With r2SCAN+rVV10, we obtain for MoO2Cl2 adsorbed on a full inhibitor layer of pyridine (bound by pyridine → C5H4N* + ½ H2; 4.7 per nm²), less one molecule per cell, on bare Cu(111) (1.48 nm² cell) (remark: the inhibitors move aside, over an unknown barrier) a shortest distance from the molecule's O to the surface's Cu of 2.04 Å, a shortest distance from the molecule's Mo to the surface's Cu of 2.56 Å, a height of the precursor's Mo above the undisturbed layer's top heavy atom of -2.0 Å and a net Bader charge of the adsorbed molecule of -1.09 e.